Computed values

formula & space group & system & method & electron affinity (EA) [eV] \\
\hline
cubic elpasolite Cs$_{2}$KInCl$_{6}$ & - & (110) facet, 7.7 Å film & hybrid DFT (HSE06) & 2.5 \\
tetragonal La$_{2}$ReO$_{5}$ (lanthanum rhenium oxide) & I4/m, No. 87 & (100) facet, 8.9 Å film & DFT (PBEsol) & 2.0 \\